Calculated properties

[HSE06 + spin-orbit coupling] In0.1875Ga0.8125As0.1875Sb0.8125/InSb0.3125P0.6875 heterostructure grown on GaSb(001): Ev(In0.1875Ga0.8125As0.1875Sb0.8125) - Ev(InP0.6875Sb0.3125) = 0.380 eV, calculated bandgap of In0.1875Ga0.8125As0.1875Sb0.8125 = 0.344 eV
[a dielectric-dependent hybrid + spin-orbit coupling] AgNbO3/BaTiO3 heterostructure grown on GdScO3(001): Ev(AgNbO3) - Ev(BaTiO3) = 0.561 eV, calculated bandgap of AgNbO3 = 2.268 eV, calculated bandgap of BaTiO3 = 3.199 eV
[HSE06 + spin-orbit coupling] In0.1875Al0.125Ga0.6875N/GaN on GaN(10−10) (remark: this method failed a lab check: barrier for holes): Ev(In0.1875Al0.125Ga0.6875N) - Ev(GaN) = 0.109 eV
[a dielectric-dependent hybrid + spin-orbit coupling] PbTiO3/NaNb0.25Ta0.75O3 heterostructure grown on PbTiO3(001): Ev(PbTiO3) - Ev(NaTa0.75Nb0.25O3) = 1.268 eV, calculated bandgap of PbTiO3 = 2.467 eV, calculated bandgap of NaNb0.25Ta0.75O3 = 3.913 eV